crystal; space group; method; remark; formation enthalpy [eV per atom]; observed
RbAg3I6; Cmmm; DFT-r2SCAN; -; -0.62; -
InSn2; I4/mmm; DFT-PBEsol; -; 0.00; -
SnB2Te4; I422, no. 97; DFT-r2SCAN; doubtful: it includes the strain energy of another functional's geometry; 0.17; -
ZnAl2Se4; R3m, no. 160; r2SCAN+D3(BJ); -; -0.87; -
Hf2Nb2Ge3; C2/m, no. 12; DFT-PBEsol; -; -0.46; -
TlCuSe; P63/mmc; MS2; -; -0.16; TlCuSe (P4/nmm): formation enthalpy = -80.5 kJ/mol (298 K, EMF)
Zr4N; Cmce, no. 64; DFT-PBEsol; -; -0.84; -
Ir3CuZn4; Cmcm, no. 63; DFT-PBEsol; doubtful: it relaxed to a cell whose proportions differ from the given one's by over 8%; -0.16; -
Cu2HgGeSe2Te2; C2, no. 5; DFT-HSE06; doubtful: it includes the strain energy of another functional's geometry; -0.29; -
NbOBrI2; C2/m, no. 12; r2SCAN+D3(BJ); -; -1.53; -
ordered YSc3Sb0.5As3.5; Imm2, no. 44; DFT-r2SCAN; -; -1.57; -
GeP2; Pa-3, no. 205; DFT-PBEsol; -; 0.00; -
ordered CaMg0.5Hg0.5Sb2; I-4m2, no. 119; DFT-HSE06; doubtful: it includes the strain energy of another functional's geometry; -0.62; -
In2Al4P5Sb; P3m1; DFT-HSE06; -; -0.48; -
Co4InSn2Sb; I4/mmm, no. 139; DFT-HSE06; -; 0.62; -
BaCa2ZnSi2O8; P-3m1, no. 164; DFT-PBEsol; -; -2.85; -